Calculated properties

At the MACE-MPA-0 (machine-learned potential) level, NbGaBa₂O₆ (space group P4/mmm) (uniaxially strained by -1.6% along [100]) shows an average volume per atom of 13.8 A^3/atom.
According to r²SCAN, Re₄W₂Ta (space group I4mm) has an average volume per atom of 15.6 A^3/atom.